Simulation summary

an N dangling bond (backed by two Ga and one Al) with O in place of the N near the interface of Si3N4 on the polar faces of Al0.25Ga0.75N, 1.1 Å into the Al0.25Ga0.75N from interface 2, the N face, (000-1), of Al0.25Ga0.75N against Si3N4 / HISS (remark: one site in one model; not checked against measurements) / E_pass with O2 and N2 molecules, EF at midgap of Al0.25Ga0.75N, negative means exothermic -4.29 eV